DFT results

Formula, Symmetry, Theory, Computed bandgap energy [eV]
TlBiI₄, "P2/c, No. 13", hybrid DFT (HSE06), 2.55
Rb₂AuAlC₆, "Pmm2, No. 25", DFT (r2SCAN), 2.85
TaNiAs, "Pnma, No. 62", DFT (r2SCAN), 0.00
beta-mercuric iodate, -, hybrid DFT (HSE06), 4.28
Zn₄MnO₂N₃, "P1, No. 1", hybrid DFT (HSE06), 1.73
Lu2ZnZrO6, Cmc21, DD-r2SCANH with spin-orbit coupling, 6.18
NaPbF₃, "R3c, No. 161", hybrid DFT (HSE06), 5.73
La₂NiZn₃, "Cm, No. 8", DFT-PBE, 0.00